| Compound | System | Method | Remark | r(C-Hf) at the TS, bond formed [angstrom] | r(Al-F) at the TS, bond formed [angstrom] | Aluminum-carbon distance in the transition-state geometry, for the bond that breaks [angstrom] | Lower bound on the imaginary frequency of the transition state [cm-1] |
|---|---|---|---|---|---|---|---|
| HfF$_{4}$(100) surface | ligand transfer F* + Al(CH3)3 → CH3* + AlF(CH3)2, which hands CH3 to a top Hf atom (originally bonded to 6 F; already with 2 CH3 in place of as many F), surface unit cell of 1.52 nm² | r2SCAN+rVV10 | the saddle covers only part of the step; the saddle may be that of another motion | 2.27 | 2.94 | 3.50 | 79 |